{"compound": "PtNi2Co3", "space_group": "P4/mmm", "method": "PBEsol", "magnetic moment per atom [μB/atom]": 1.14}
{"compound": "CsCl-type CoHf", "system": "in the CoIn lattice", "method": "r2SCAN", "magnetic moment per atom [μB/atom]": 0.49}
{"compound": "Co4Al3Si", "space_group": "P4/mmm, No. 123", "method": "LDA", "magnetic moment per atom [μB/atom]": 0.10}
{"compound": "CrMn2Ru", "space_group": "Fm-3m, No. 225", "method": "r2SCAN", "magnetic moment per atom [μB/atom]": 2.58}